DFT results

Compound, Space group, Case, Functional, Remark, Result
ReKBr₆, "R3̄, no. 148", -, PET-OMat-S (machine-learned potential), -, C44 3.30 GPa; isotropic Poisson ratio (VRH) 0.331; isotropic aggregate VP 1.664 km/s; transverse sound velocity vt of the polycrystalline aggregate 0.837 km/s; Debye temperature ΘD from the average sound velocity 84.60 K
C₄H₆S₄, "P2₁/c, no. 14", -, rVV10, -, E_f -0.07 eV atom⁻¹
Al₂PdPt₃Y₂, "P3m1, no. 156", -, MACE-MPA-0 (machine-learned potential), -, bulk modulus 112 GPa
AlPdLa, "P6̄m2, no. 187", -, MS-PBEl, -, density of states within about 0.2 eV of the Fermi energy 0.821 states/eV per atom; mean Fermi velocity ⟨vF⟩ 4.357 10⁵ m/s
Ta₅Hf₃N₈, "Amm2, no. 38", -, r²SCAN+SOC, -, average volume per atom 10.9 Å3/atom
HfO₃, "Cmcm, no. 63", "+1% biaxial strain parallel to (010), zero out-of-plane strain", r²SCAN+D3(BJ), -, median optical transition energy E_med 9.986 eV; strain energy per atom 2.217 meV atom⁻¹; average in-plane stress (σxx + σyy)/2 (tensile > 0) 3.611 GPa
V₂AgScO₇, "C2, no. 5", -, HSE06 hybrid DFT, -, theoretical energy band gap 3.49 eV
UMgBa₂O₆, "Fm3̄m, no. 225", "+3% biaxial strain parallel to (111), zero out-of-plane strain", r2SCAN meta-GGA, -, lowest zone-center optical phonon frequency (negative if imaginary) -47.63 cm-1; mean electronic dielectric constant ε∞ 3.999; polarization-averaged long-wavelength refractive index 2.000; signed birefringence (nε − nω) -0.007
Cu₂NaKS₂, "Cm, no. 8", "Cm-ordered, unlike-pair fraction 64%", PET-OMat-S (machine-learned potential), -, average volume per atom 20.3 Å3/atom
VMnSc₂O₆, "R3, no. 146", -, r²SCAN+rVV10, -, theoretical energy band gap 0.00 eV
AlGa3TeSeS2, P1, P1 order with 50% unlike pairs, BEEF-vdW, doubtful: it includes the strain energy of another functional's geometry, ΔE vs. Cm order 13.60 meV atom⁻¹
Zn₄FeSc₂Ge₂, "I4/mmm, no. 139", -, DFT (PBEsol), -, C13 72.38 GPa; C33 145.2 GPa; C44 51.16 GPa; largest local spin magnetic moment μ_spin 2.139 Bohr magnetons; isotropic Poisson ratio (VRH) 0.279; isotropic aggregate VP 5.108 km/s